Crystal & Case & Method & Remark & Reaction energy (each species adsorbed separately) [eV] \\
\hline
Mo(110) surface step from MoO(acac)* to Mo(acac)* + O* & acac: acetylacetonate & optB88-vdW//rev-vdW-DF2 & this method puts whole depositions too far uphill & 0.24 \\
Ru–acac bond cleavage on Ru(10-15) (Ru(acac)(CO)* → Ru(CO)* + acac*) & acac: acetylacetonate & rev-vdW-DF2 & this method puts whole depositions too far uphill & -0.15 \\